Simulation summary

crystal	case	functional	remark	¹⁷O quadrupole coupling constant (C_Q) [MHz]	EFG asymmetry parameter η
amorphous InGaZnO4 of low density (5.24 g/cm³)	O atom (bonded to 1 In and 2 Ga; 2.61 Å from the defect) at an O vacancy holding one H (charge -1; as H on metal; the missing O was bonded to 1 In, 2 Ga and 1 Zn; nearest metals Zn at 1.6 Å, In at 2.0 Å, Ga at 2.3 Å, In at 3.2 Å and Ga at 3.4 Å)	DFT (r2SCAN)	such values missed their lab check; a learned potential made the glass; it may ionize in a larger cell; metals trap two of the electrons, and in HSE06 such forms are almost never as stable as charge +1; the sign means little, as η is near 1	4.75	0.95